| Crystal | Symmetry | Method | Result |
|---|---|---|---|
| Ti3Zn2 | I4/mmm, #139 | r2SCAN | hyperbolic bandwidth 0.00 eV; ⟨ε2^inter⟩ (800–2500 nm) 35 |
| RaLaCo2O5 | C2/m | r2SCAN+U | Co–O nearest-neighbor distance 1.84 angstrom; La–O nearest-neighbor distance 2.51 angstrom; Ra–O nearest-neighbor distance 2.83 angstrom |
| SrAg2Al2 | I4/mmm, #139 | r2SCAN | bare plasma frequency ωpl 6.07 eV; Fermi velocity vF (rms) 8.17 ×10⁵ m/s; electrical resistivity times electron MFP 11.3 ×10⁻¹⁶ Ω m²; min. plasma freq. 4.82 eV; plasma frequency along the direction where it is highest 6.61 eV; product of bulk resistivity and mean free path (ρ0λ) along the optimal axis 9.60 ×10⁻¹⁶ Ω m² |
| NH4HCO3 | Pccn | HSE06 | calculated bandgap energy 7.29 eV |
| MnCrO4 | P2/c, #13 | r2SCAN+U | Cr–O nearest-neighbor distance 1.87 angstrom; Mn–O nearest-neighbor distance 1.89 angstrom |
| HgScPuO6 | P-31c, #163 | r2SCAN | conduction-band effective mass parallel to the ab plane 1.6 m₀; me* along c 2.2 m₀ |
| HfZnGe | I4/mmm | r2SCAN | reflectance (λ = 450 nm) 48 %; reflectance (λ = 550 nm) 49 %; reflectance (λ = 633 nm) 43 %; reflectance (λ = 650 nm) 44 % |
| TlPu2O2 | I4/mmm, #139 | r2SCAN | atomic volume 20.8 Å³/atom |